Calculated properties

According to DFT-r2SCAN, Ca₂PtSe in P4/mmm has a density of 5.766 g/cc, a nearest-neighbor distance averaged over all atoms of 2.941 Å, a cell parameter a of 4.160 Å, a length of lattice vector c of 5.896 Å and a ⟨d_NN⟩ (Ca site, 6-fold coordination) of 2.943 Å.
According to DFT-PBEsol, La₄Fe₂Zn₂BC in I4/mmm has a density of 6.541 g/cc, a nearest-neighbor distance averaged over all atoms of 2.428 Å, a cell parameter a of 7.468 Å, a length of lattice vector c of 7.473 Å and a ⟨d_NN⟩ (Fe site, 2-fold coordination) of 1.868 Å.